- trigonal IrAg2CuAl4 (space group P3m1), +0.8% uniaxial strain along [11-20]: DFT-PBEsol computed Eg 0.00 eV